DFT results

According to PBEsol on HSE06 geometries, a defect pair of a Ga atom occupying an Al lattice site and a Mg atom occupying an Al lattice site in α-alumina (No. 167) (charge +1, spin 1, about C1 symmetry, nucleus: O with 4 Al at 1.88 to 2.05 Å, 7.2 Å from the atom with the most spin) (remark: the sign means little, as η is near 1) has an eQV_zz/h at the ¹⁷O nucleus of -1.24 MHz.
According to PBEsol on HSE06 geometries, a defect pair of a Ti atom occupying a Hf lattice site and interstitial O in monoclinic hafnium oxide (No. 14) (charge +1, spin 1/2, about C1 symmetry, nucleus: O with 2 Hf at 2.05 to 2.07 Å and 1 Ti at 2.08 Å, 3.19 Å from the atom with the most spin) (remark: the sign means little, as η is near 1) has an eQV_zz/h at the ¹⁷O nucleus of 1.57 MHz.
According to r2SCAN on HSE06 geometries, a defect pair of a Na atom occupying a Mg lattice site and a Na atom occupying a Mg lattice site in rock-salt magnesium oxide (charge 0, spin 1, about D2h symmetry, nucleus: O with 5 Mg at 2.04 to 2.12 Å and 1 Na at 2.19 Å, 3.15 Å from the atom with the most spin, mean of 4 alike) (remark: HSE06, which gave the structure, may spread the hole too far) has an eQV_zz/h at the ¹⁷O nucleus of 0.73 MHz and a spin-up minus spin-down electron count in the atom's Voronoi cell of 0.061 electrons.
According to DFT-HSE06, a La atom occupying a Zr lattice site in zircon-type ZrSiO4 (charge 0, spin 1/2, about C1 symmetry, nucleus: O with 1 Si at 1.66 Å and 2 Zr at 2.21 to 2.30 Å, 2.27 Å from the atom with the most spin) (remark: the defect's images may have set the spin's place; the sign means little, as η is near 1) has an eQV_zz/h at the ¹⁷O nucleus of 4.12 MHz and an EFG asymmetry parameter η of 0.90.
At the DFT-HSE06 level, an Al atom occupying an Y lattice site in cubic yttrium oxide (charge -1, spin 1/2, on the Y site with 6 O at a mean 2.28 Å, about C1 symmetry, nucleus: O with 4 Y at 2.21 to 2.28 Å, 4.14 Å from the atom with the most spin) (remark: the sign means little, as η is near 1) shows an eQV_zz/h at the ¹⁷O nucleus of -0.84 MHz and an EFG asymmetry parameter η of 0.95.
At the r2SCAN on HSE06 geometries level, As on Si's site next to Zr on Si's site in alpha-quartz SiO2 (P3221) (charge 0, spin 1/2, about C1 symmetry, nucleus: O with 1 Si at 1.63 Å and 1 As at 1.79 Å, 1.79 Å from the atom with the most spin) (remark: this charge is never the stable one) shows an eQV_zz/h at the ¹⁷O nucleus of -6.29 MHz and a spin-up minus spin-down electron count in the atom's Voronoi cell of 0.186 electrons.
At the r2SCAN on HSE06 geometries level, a Hg atom occupying a Ga lattice site in monoclinic gallium oxide (charge 0, spin 1/2, on the Ga site with 6 O at a mean 2.00 Å, about C1 symmetry, nucleus: O with 2 Ga at 1.84 to 1.95 Å and 1 Hg at 2.14 Å, 2.14 Å from the atom with the most spin) shows an eQV_zz/h at the ¹⁷O nucleus of 6.47 MHz and a spin-up minus spin-down electron count in the atom's Voronoi cell of 0.213 electrons.
At the r2SCAN on HSE06 geometries level, a Co atom occupying a Ti lattice site in anatase titanium dioxide (charge +2, spin 3/2, about C1 symmetry, nucleus: O with 3 Ti at 1.91 to 2.00 Å, 4.21 Å from the atom with the most spin, mean of 2 alike) (remark: a lower, rearranged state exists; the sign means little, as η is near 1) shows an eQV_zz/h at the ¹⁷O nucleus of -0.95 MHz.
According to r2SCAN on HSE06 geometries, a Tc atom occupying a Ti lattice site in antiferrodistortive strontium titanate (charge +1, spin 1, about C1 symmetry, nucleus: O with 1 Tc at 1.93 Å, 1 Ti at 2.04 Å and 2 Sr at 2.69 Å, 1.93 Å from the atom with the most spin) (remark: some of the distortion may be the host's own) has an eQV_zz/h at the ¹⁷O nucleus of -2.16 MHz and a spin-up minus spin-down electron count in the atom's Voronoi cell of 0.060 electrons.
At the DD-PBE0 on HSE06 geometries level, a defect pair of an Al atom occupying a Hf lattice site and a W atom occupying a Hf lattice site in ordered Hf0.5Zr0.5O2 (No. 7) (polar orthorhombic phase, Hf and Zr in alternate (001) planes, charge -2, spin 3/2, about C1 symmetry, nucleus: O with 1 Zr at 2.11 Å, 1 W at 2.13 Å and 1 Hf at 2.14 Å, 2.13 Å from the atom with the most spin) (remark: the sign means little, as η is near 1) shows an eQV_zz/h at the ¹⁷O nucleus of -2.09 MHz.
At the PBEsol on HSE06 geometries level, a defect pair of a Mg atom occupying a Zr lattice site and a Si atom occupying a Zr lattice site in monoclinic zirconia (No. 14) (charge -1, spin 1/2, about C1 symmetry, nucleus: O with 3 Zr at 2.06 to 2.18 Å, 2.51 Å from the atom with the most spin) (remark: this charge is never the stable one; the sign means little, as η is near 1) shows an eQV_zz/h at the ¹⁷O nucleus of -1.86 MHz.